DFT results

When CsOs16Si14Sb2 [I4/mmm] is calculated with r2SCAN, the compression modulus is 131 GPa.

When monoclinic Cs3Ga3S4Te2 [C2/c] is calculated with r2SCAN+rVV10, the compression modulus is 17 GPa.

When orthorhombic barium cerium oxide (BaCe2O4) [Cmcm] is calculated with r2SCAN, the compression modulus is 96 GPa.

We ran r2SCAN on tetragonal BeCN2 [I-4m2] and found that its compression modulus is 126 GPa.

We ran r2SCAN+rVV10 on Bi5Te4Se2Cl2 [R-3m] and found that its compression modulus is 27 GPa.

When monoclinic sodium tantalum tungsten selenide (Na13Ta3W2Se20) [Cc] is calculated with r2SCAN+rVV10, the compression modulus is 19 GPa.

When CaBe2Ge2-type Ir2Si2Tb is calculated with r2SCAN, the compression modulus is 195 GPa.

We ran r2SCAN on monoclinic potassium niobium oxide (KNb8O14) [C2/m] and found that its compression modulus is 186 GPa.

We ran r2SCAN+rVV10 on monoclinic Br2Ca2ClFILi [P2_1/m] and found that its compression modulus is 17 GPa.

When trigonal ordered CaSe0.5S0.5 [P3m1] is calculated with r2SCAN+rVV10, the compression modulus is 58 GPa.

We ran r2SCAN+rVV10 on trigonal gallium aluminum oxide (Ga11AlO18) [P3] and found that its compression modulus is 241 GPa.

When K8Sr9Sn7HCl38F [P1] is calculated with r2SCAN+rVV10, the compression modulus is 27 GPa.

When cubic Li-Cu-In compound LiCu4In [F-43m] is calculated with r2SCAN, the compression modulus is 103 GPa.

When rhombohedral As2CdN2Th2Zn [R-3m] is calculated with r2SCAN+rVV10, the compression modulus is 103 GPa.

When monoclinic Ag6BiCO11 [Cc] is calculated with r2SCAN, the compression modulus is 122 GPa.

We ran r2SCAN+U on orthorhombic hafnium titanium oxide (HfTi2O6) [Pbcn] and found that its compression modulus is 155 GPa.

We ran r2SCAN+U on triclinic AsBa5Mo4O20 [P-1] and found that its compression modulus is 63 GPa.

We ran r2SCAN on monoclinic CN3Ti6 [P2_1/m] and found that its compression modulus is 214 GPa.

We ran r2SCAN on hexagonal CN3Zr4 [P6_3/mmc] and found that its compression modulus is 252 GPa.

When BiZnInOF6 [P21/c] is calculated with r2SCAN+rVV10, the compression modulus is 95 GPa.